According to r²SCAN+rVV10, the reaction MeOH → OMe* + H* (dissociative adsorption) on Mo(110) with a half-monolayer (2×1) array of O adatoms in 3-fold hollow positions (surface supercell of 1.12 nm²) (remark: this method missed its lab check on barriers) has an activation barrier (from the adsorbed state) of 0.32 eV, a transition-state energy (relative to the separated reactants) of -0.69 eV and a reverse barrier of 0.24 eV.
At the optB88-vdW//r²SCAN+rVV10 level, the reaction C2H5O* + H2O → EtOH + OH* at a full inhibitor layer of ethanol (bound by EtOH → C2H5O* + ½ H2; 6.7 per nm²) on pristine TiN(100) (supercell area of 1.78 nm²) (remark: r2SCAN+rVV10 missed its lab check on layers' densities and losses; the reference surface relaxed to a lower form) shows an activation barrier (from the adsorbed state) of 0.20 eV, a transition-state energy (relative to the separated reactants) of -0.73 eV, a reaction energy (from the separated reactants to the adsorbed products) of -0.74 eV, a reaction energy (from the separated reactants to the separated products) of 0.58 eV and a desorption energy of the gaseous product of 1.32 eV.
According to rev-vdW-DF2//r²SCAN+rVV10, the etch step (*Si)SiF3 + HF(g) → *SiH + SiF4(g) (HF breaking the last Si-Si back bond; once the site has reacted with 2 HF) on H-terminated Si(110) (one H per surface Si atom) (in-plane cell area of 1.25 nm²) (remark: r2SCAN+rVV10 missed its lab check on barriers) has an activation barrier (from the adsorbed state) of 1.56 eV and a transition-state energy (relative to the separated reactants) of 1.36 eV.
At the HSE06-D3(BJ)//r²SCAN+rVV10 level, the etch step (*N)2(*NH)Si(CH3) + H2O(g) → (*N)2Si(CH3)(OH)···*NH2 (H2O adding across the Si-N back bond (to *NH)) on β-Si3N4(0001) slab capped with 6.0 NH2/nm² and 6.0 NH/nm² (in-plane cell area of 1.50 nm²) (remark: r2SCAN+rVV10 missed its lab check on barriers) shows an activation barrier (from the adsorbed state) of 2.20 eV, a transition-state energy (relative to the separated reactants) of 1.71 eV and a reverse barrier of 0.51 eV.
At the ωB97M-V//r²SCAN+rVV10 with a CCSD(T) cluster correction level, the reaction O-Sn(NMe2)3* → O-Sn(NMe2)(NMeCH2)* + HNMe2 (hydrogen transfer between ligands; following O-H* + Sn(NMe2)4 → O-Sn(NMe2)3* + HNMe2; the grafted Sn is bonded to one O of the surface) on hydroxylated α-cristobalite SiO2(101) with 4.9 single silanols per nm² (surface supercell of 1.63 nm²) (remark: not checked against measurements; a lower path may exist) shows an activation barrier of 2.10 eV.
At the rev-vdW-DF2//r²SCAN+rVV10 level, the reaction SiH3* + H* → SiH2* + H2(g) (elimination from an adsorbed fragment; the group's H leaves with the other site's H) at two bonded surface atoms (Ge-SiH3 and Ge-H) on hydrogen-passivated silicon (110) surface outside the reaction site (surface supercell of 1.25 nm²) (remark: not checked against measurements; may be too high, as the path was followed without spin) shows an activation barrier of 1.98 eV.
At the PBE0-D3(BJ) on r²SCAN+rVV10 geometries level, the reaction Si-OH + HF → Si-F + H2O of one molecule with one Si-OH bond in amorphous SiO2 with one OH group per six Si atoms (Si36O75H6 model) (bond with min. ETS among those tested) (remark: barely checked against measurements; the glass is a bond-switching model; probably about 0.2 eV too low, to judge by coupled cluster on molecules) shows an activation barrier (from the molecule's lowest state beside the bond) of 0.97 eV.
According to ωB97M-V//r²SCAN+rVV10, the reaction C2H6ClOSi* + H* → C2H7ClOSi at a full inhibitor layer of dichlorodimethylsilane (bound by SiMe2Cl2 + H* → SiC2H6Cl* + HCl; 3.6 per nm²) on amorphous Al2O3 with 7.2 OH/nm² (supercell area of 1.11 nm²) (remark: r2SCAN+rVV10 missed its lab check on layers' densities and losses; one patch of a glass that a learned potential made; the slab has a lower form) has an activation barrier of 0.76 eV, a reaction energy (to the adsorbed products) of 0.62 eV, a reaction energy (to the separated products) of 1.51 eV and a desorption energy of the gaseous product of 0.89 eV.
According to optB88-vdW//r²SCAN+rVV10, the reaction RuO4 → RuO3* + O* at a full inhibitor layer of methanesulfonic acid (bound by MeSO3H → CH3SO3* + ½ H2; 5.7 per nm²), less one molecule per cell, on Ru (0001), bare (supercell area of 1.57 nm²) (remark: not checked against measurements; from a constrained structure, not a true saddle; its electronic state is in doubt; the inhibitors move aside, over an unknown barrier) has an activation barrier (from the adsorbed state) of 0.81 eV.
According to rev-vdW-DF2//r²SCAN+rVV10, the reaction SiMe3(NMe2) → C5H14NSi* + H* (by C-H scission; SiMe3(NMe2) = (dimethylamino)trimethylsilane) on disordered RuO2 layer on Ru(0001), with 3.8 OH per nm² (a model of ruthenium's native oxide) (1.57 nm² cell) (remark: r2SCAN+rVV10 missed its lab check on barriers; includes a change of the surface's moments; includes a rearrangement of the surface; its electronic state is in doubt; one patch of a glass that a learned potential made) has an activation barrier (from the adsorbed state) of 1.15 eV.
At the rev-vdW-DF2//r²SCAN+rVV10 level, the etch step *Al + *OH + HBr(g) → *Al-Br + H2O(g) (HBr turning OH into H2O) on AlN(0001) with 75% of the top-layer Al atoms terminated by OH and 25% by H2O (in-plane cell area of 1.00 nm²) (remark: not checked against measurements; a higher saddle may lie on the way; other bonds change too; the polar slab has an unscreened field; the saddle covers only a later part of the step; the saddle may be that of another motion; the surface is metastable, as it has a lower form) shows an activation barrier (from the start of the path) of 0.33 eV, a transition-state energy (relative to the separated reactants) of -0.44 eV and an overall barrier (largest rise from any state to a later one, desorption included) of 0.52 eV.
At the HSE06-D3(BJ)//r²SCAN+rVV10 level, the reaction SiH2Cl2(g) + H* → SiHCl2* + H2(g) (exchange with a surface group; the two bonds swap partners) at a surface Ge atom on hydrogen-terminated Ge(111) surface (surface supercell of 1.25 nm²) (remark: not checked against measurements) shows an activation barrier (from the adsorbed state) of 2.19 eV, a transition-state energy (relative to the separated reactants) of 1.84 eV, a reverse barrier (from the adsorbed products) of 2.47 eV and an overall barrier (largest rise from any state to a later one, desorption included) of 2.19 eV.
At the optB88-vdW//r²SCAN+rVV10 level, the reaction HfCl4 → HfCl3* + Cl* at a full inhibitor layer of ethanol (bound by EtOH → C2H5O* + ½ H2; 4.7 per nm²), less one molecule per cell, on Cu (111), bare (supercell area of 1.48 nm²) (remark: not checked against measurements; includes a rearrangement of the surface; the inhibitors move aside, over an unknown barrier) shows an activation barrier (from the adsorbed state) of 0.41 eV.
According to HSE06-D3(BJ)//r²SCAN+rVV10, the reaction C4H9S* + H2O → BuSH + OH* at a full inhibitor layer of butanethiol (bound by BuSH + OH* → C4H9S* + H2O; 4.1 per nm²) on amorphous WO3 with 4.1 OH per nm² (a model of tungsten's native oxide) (1.46 nm² cell) (remark: r2SCAN+rVV10 missed its lab check on layers' densities and losses; an approximate top, which may be no true saddle; one patch of a glass that a learned potential made) has an activation barrier (from the adsorbed state) of 1.38 eV and a transition-state energy (relative to the separated reactants) of 0.98 eV.
According to RPBE//r²SCAN+rVV10, the reaction HfCl3* → HfCl2* + Cl* (further dissociation; following HfCl4 → HfCl3* + Cl*; the grafted Hf is bonded to three O of the surface) on pristine amorphous InGaZnO4 (simulation cell of area 1.16 nm²) (remark: not checked against measurements; one patch of a glass that a learned potential made; other bonds change too) has an activation barrier of 0.23 eV and a reverse barrier of 0.06 eV.
At the rev-vdW-DF2//r²SCAN+rVV10 level, the reaction SiH3CH3(g) → SiH2CH3* + H* (dissociative adsorption; SiH2CH3 goes to the Sn atom and H to the Si atom) at the two atoms of one dimer (bare Si and bare Sn) on clean Si(001)-2×1 (2.36 nm² cell) (remark: r2SCAN+rVV10 missed its lab check on barriers; the saddle covers only part of the step) shows an activation barrier (from the adsorbed state) of 0.28 eV and a transition-state energy (relative to the separated reactants) of -0.28 eV.